Nb₅C₄N (#166), point defect N_{C}⁰ (site 2 of 2), 40-atom supercell, referenced to the pure elements / GGA-PBEsol / energy of formation: -1.22 eV
ordered La₇In₀.₅Al₀.₅ (#123), point defect In_{La}⁰ (site 3 of 5), 32-atom supercell, referenced to the pure elements / HSE06 hybrid DFT (remark: doubtful: it includes the strain energy of another functional's geometry) / energy of formation: -0.61 eV
CrMo3C2N2 (P3m1), (11-20) surface, 7.0 Å film / DFT-LDA / calculated Eg: 0.00 eV
(001) NbTiSc₂Ge₂ surface (#115), slab thickness = 22.0 Å / DFT-LDA / DOS near EF (about ±0.2 eV): 0.769 states/eV per atom
Sn₂YMg (#121), point defect V_{Mg}⁰, 32-atom supercell, referenced to the pure elements / r2SCAN meta-GGA / energy of formation: 1.32 eV
(101) PtRh surface (#129), slab thickness = 10.2 Å / GGA-PBEsol / calculated Eg: 0.00 eV
(100) VTiN surface (#129), slab thickness = 4.5 Å / PBEsol+DMFT / maximum PM-phase persistent d-shell moment: 0.602 Bohr magnetons / highest instantaneous on-site magnetic moment of the d electrons: 2.064 Bohr magnetons / quasi-particle mass in units of the bare band mass: 1.447
Sr2CoVO6 (Fm-3m) / PET-OMat-S (machine-learned potential) / Voigt–Reuss–Hill shear modulus: 94.39 GPa / polycrystalline Young's modulus (Hill): 235.1 GPa / second-order elastic constant C11: 253.6 GPa / second-order elastic constant C12: 104.0 GPa / second-order elastic constant C44: 110.3 GPa / Poisson's ratio (Voigt–Reuss–Hill average): 0.245
(101) Al₄PtGe surface (#123), slab thickness = 10.3 Å / DFT-LDA / workfunction: 4.12 eV
(101) VRb₂Cl₄Br₂ surface (#139), slab thickness = 11.5 Å / HISS / net magnetic moment μ: 0.11 μB per atom
Sr₂Pd₄GeBi₃ (#115) / HSE12 / DOS near EF (about ±0.4 eV): 0.383 states/eV per atom
IrAg₂CaF₈ (#10) / r²SCAN+D3(BJ)-ATM / DOS near EF (about ±0.4 eV): 0.352 states/eV per atom / spin polarisation near the Fermi level: -49.95 % / maximum local spin moment: 0.431 Bohr magnetons
Nb3Br8 (P-3m1), sheet, 2 layers / MGGAC / workfunction: 4.80 eV
SnSi₄CGe₄ (#119) / r2SCAN meta-GGA / DOS near EF (about ±0.4 eV): 0.131 states/eV per atom
Pb₃NiY₅ (#193), point defect Y_{Ni}⁰, cell size N_atoms = 36 / DFT-LDA / DOS near EF (about ±0.4 eV): 0.811 states/eV per atom
Hf3TiSe5Te3 (P3m1) / rVV10 / DOS near EF (about ±0.4 eV): 0.328 states/eV per atom
ZrHf₄S₅Se₅ (#156), point defect I_{Se} (site 4 of 5), site fraction 1/15 / r²SCAN+rVV10 (remark: doubtful) / total magnetization of the cell: 0.487 Bohr magnetons / maximum local spin moment: 0.073 Bohr magnetons
Ni₃Mg (#115), point defect V_{Ni}⁰ (12-fold site), Mg-rich environment, 24 atoms per supercell / HSE06 hybrid DFT (remark: doubtful: it includes the strain energy of another functional's geometry) / energy of formation: 0.92 eV
Ca2AlNbO6 (P21/c), neutral Nb vacancy, 40-atom cell / r²SCAN+rVV10 / total magnetization of the cell: 5 Bohr magnetons / maximum local spin moment: 0.662 Bohr magnetons
(112̄0) Hf₂S₃ surface (#148), slab thickness = 9.1 Å / r2SCAN meta-GGA / average nearest-neighbour interatomic distance: 2.489 Å / distance between the top and bottom atomic planes of the slab: 8.976 Å / shortest interatomic contact: 2.417 Å
Al₅Ag₃ (#115) / r2SCAN meta-GGA / lattice constant a: 4.038 Å / cell length c: 8.105 Å
Mo₄Ti₃HfN₄ (#107) / HSE06 hybrid DFT / DOS near EF (about ±0.4 eV): 0.384 states/eV per atom / energy of mixing ΔE_mix (reference states: HfMoN and TiMoN, both in space group P4/nmm): 21.55 meV atom⁻¹
K3ScTa2O9 (P-3m1) / HSE06 hybrid DFT / second-order elastic constant C33: 244.0 GPa / second-order elastic constant C44: 105.3 GPa / Poisson's ratio (Voigt–Reuss–Hill average): 0.256
Ga₃AuCa₄ (#25), point defect V_{Ca}⁰ (next to 2 Au and 5 Ga), 32-atom supercell, referenced to the pure elements / r²SCAN+rVV10+SOC (remark: doubtful: it includes the strain energy of another functional's geometry) / energy of formation: 2.50 eV